RPBE at r²SCAN's lattice gives a nitrogen-on-carbon substitution next to a phosphorus-on-silicon substitution in 4H-SiC in P63mc (4H polytype, charge 0, Cs symmetry) a mean distance from P to 3 C neighbours (for the defect's P) of 1.806 Å and a mean distance from N to 3 Si neighbours (for the defect's N) of 1.790 Å.